When NaLiTa2O6 (R3) (+1.5% [0001] uniaxial strain) is calculated with PBE, the energy relative to the unstrained cell is 1.411 meV/atom and the uniaxial stress, positive in tension is 2.795 GPa.

We ran PET-MAD-S 1.6 (machine-learned potential) on Li4PbSe2I2 (P4/mmm) (uniaxial strain ∥ [100]: +3.6%, transverse dimensions constant) and found that its energy relative to the unstrained cell is 4.532 meV/atom and its uniaxial stress, positive in tension is 1.425 GPa.

When SrSnO3 (P4/mbm) (+0.8% biaxial strain in the (001) plane) is calculated with rigid-ion Morse (force field), the energy relative to the unstrained cell is 1.432 meV/atom and the mean in-plane stress, positive in tension is 2.106 GPa.

We ran SevenNet-l3i5 (machine-learned potential) on Mn2AuZn (P4/mmm) (+2.25% shear strain between [001] and [110]) (remark: doubtful: it relaxed to a cell whose proportions differ from the given one's by over 8%) and found that its energy relative to the unstrained cell is 1.145 meV/atom and its shear stress is 1.030 GPa.

We ran PBE on K2NiF4-type strontium orthostannate (I4/mmm) (-1.5% isotropic strain within the (001) plane) and found that its energy relative to the unstrained cell is 4.720 meV/atom and its mean in-plane stress, positive in tension is -3.251 GPa.

We ran SevenNet-0 (machine-learned potential) on WAl4 (I4/m) (+2.4% (100) biaxial strain, out-of-plane dimension fixed) and found that its energy relative to the unstrained cell is 12.93 meV/atom and its mean in-plane stress, positive in tension is 5.300 GPa.

We ran PET-OMat-S (machine-learned potential) on CoPdSi2 (P2_1) (-3% isotropic strain within the (001) plane) and found that its energy relative to the unstrained cell is 11.89 meV/atom and its mean in-plane stress, positive in tension is -4.641 GPa.

We ran PET-OMat-S (machine-learned potential) on MgSnSeTe (P4/mmm) (uniaxial strain ∥ [110]: +1.5%, transverse dimensions constant) and found that its energy relative to the unstrained cell is 1.969 meV/atom and its uniaxial stress, positive in tension is 1.500 GPa.

We ran SevenNet-0 (machine-learned potential) on Hf4TiCN4 (R3m) (-3% biaxial strain in the (10-10) plane) and found that its energy relative to the unstrained cell is 26.00 meV/atom and its mean in-plane stress, positive in tension is -12.80 GPa.

We ran rev-vdW-DF2 on h-boron nitride (+1% isotropic strain within the (0001) plane) and found that its energy relative to the unstrained cell is 5.696 meV/atom and its mean in-plane stress, positive in tension is 10.29 GPa.

We ran rigid-ion Morse (force field) on GeSi2O6 (C222) (-0.8% isotropic strain within the (010) plane) and found that its energy relative to the unstrained cell is 1.098 meV/atom and its mean in-plane stress, positive in tension is -1.475 GPa.

We ran PBEsol on a 2D sheet of GaAsP2 (uniaxial strain of +1.5% parallel to the shortest primitive vector) and found that its energy relative to the unstrained cell is 1.724 meV/atom and its uniaxial stress, positive in tension is 1.078 N/m.

When MgLa2O4 (I4/mmm) (+1.6% (001) biaxial strain, out-of-plane dimension fixed) is calculated with PBE, the energy relative to the unstrained cell is 6.217 meV/atom and the mean in-plane stress, positive in tension is 4.386 GPa.

We ran PET-OMAD-S (machine-learned potential) on gamma-CuBr (F-43m) (+3% biaxial strain in the (001) plane, other dimensions held) and found that its energy relative to the unstrained cell is 12.69 meV/atom and its mean in-plane stress, positive in tension is 2.897 GPa.

When GeSi7 (R3m) (-0.75% biaxial strain in the (0001) plane) is calculated with MACE-MPA-0 (machine-learned potential), the energy relative to the unstrained cell is 1.414 meV/atom and the mean in-plane stress, positive in tension is -1.471 GPa.

When HfGeTi2O8 (P2) (+2.4% (001) biaxial strain, out-of-plane dimension fixed) is calculated with PBEsol, the energy relative to the unstrained cell is 17.81 meV/atom and the mean in-plane stress, positive in tension is 9.843 GPa.

When In3Ga3N4As2 (P3m1) (+1% biaxial strain in the (10-10) plane, other dimensions held) is calculated with PET-OMAD-S (machine-learned potential), the energy relative to the unstrained cell is 2.514 meV/atom and the mean in-plane stress, positive in tension is 2.307 GPa.

When PbMnI4 (R-3m) (+1% (0001) biaxial strain, out-of-plane dimension fixed) is calculated with PET-OMat-S+D3(BJ) (machine-learned potential), the energy relative to the unstrained cell is 1.068 meV/atom and the mean in-plane stress, positive in tension is 0.454 GPa.

When InAl3N4 (Cm) (-0.5% [001] uniaxial strain) is calculated with PBE+D3(BJ), the energy relative to the unstrained cell is 0.229 meV/atom and the uniaxial stress, positive in tension is -1.253 GPa.

We ran SevenNet-l3i5+D3(BJ) (machine-learned potential) on Li2TaNbO6 (C2) (+1% [010] uniaxial strain) and found that its energy relative to the unstrained cell is 0.575 meV/atom and its uniaxial stress, positive in tension is 1.547 GPa.

We ran PBE+D3(BJ) on PbBi6Te10 (R-3m) (-0.75% isotropic strain within the (0001) plane) and found that its energy relative to the unstrained cell is 0.887 meV/atom and its mean in-plane stress, positive in tension is -0.503 GPa.

When SnGeO4 (I41md) (+1.5% biaxial strain in the (001) plane) is calculated with rigid-ion Morse (force field), the energy relative to the unstrained cell is 6.369 meV/atom and the mean in-plane stress, positive in tension is 6.148 GPa.

We ran PET-OMAD-S (machine-learned potential) on LiLaAg2 (P4/mmm) (+0.8% [110] uniaxial strain) and found that its energy relative to the unstrained cell is 0.077 meV/atom and its uniaxial stress, positive in tension is 0.136 GPa.

When Al2PAs (R3m) (uniaxial strain ∥ [0001]: +3%, transverse dimensions constant) is calculated with PBE, the energy relative to the unstrained cell is 8.922 meV/atom and the uniaxial stress, positive in tension is 4.221 GPa.

When Pd3Ni5 (P2/m) (+0.75% shear strain between [100] and [010]) is calculated with MEAM (force field), the energy relative to the unstrained cell is 0.177 meV/atom and the shear stress is 0.598 GPa.

When Cd2AsI (R-3m) (-1% biaxial strain in the (10-10) plane) is calculated with PET-OMat-S (machine-learned potential), the energy relative to the unstrained cell is 0.771 meV/atom and the mean in-plane stress, positive in tension is -0.478 GPa.

When BaTiO3 (Amm2) (+2.4% biaxial strain in the (001) plane) is calculated with PET-MAD-S 1.6 (machine-learned potential), the energy relative to the unstrained cell is 14.32 meV/atom and the mean in-plane stress, positive in tension is 7.004 GPa.

When InGa4AlSb6 (Cm) (+3% isotropic strain within the (001) plane) is calculated with PBE, the energy relative to the unstrained cell is 13.27 meV/atom and the mean in-plane stress, positive in tension is 2.253 GPa.

When TiSiN2O (Cc) (+1.2% isotropic strain within the (010) plane) is calculated with MACE-MPA-0 (machine-learned potential) (remark: doubtful: it relaxed to a cell whose proportions differ from the given one's by over 8%), the energy relative to the unstrained cell is -9.938 meV/atom and the mean in-plane stress, positive in tension is 0.776 GPa.

We ran SevenNet-l3i5 (machine-learned potential) on Cs2Tl2I3Cl3 (R3m) (+1% isotropic strain within the (0001) plane) and found that its energy relative to the unstrained cell is 0.491 meV/atom and its mean in-plane stress, positive in tension is 0.183 GPa.

When In3Ga4AlAs8 (Pm) (+2% isotropic strain within the (001) plane) is calculated with r2SCAN, the energy relative to the unstrained cell is 8.132 meV/atom and the mean in-plane stress, positive in tension is 2.576 GPa.

When Hf2PtNiGe2 (P-4m2) (-1% isotropic strain within the (001) plane) is calculated with PBE, the energy relative to the unstrained cell is 2.481 meV/atom and the mean in-plane stress, positive in tension is -2.164 GPa.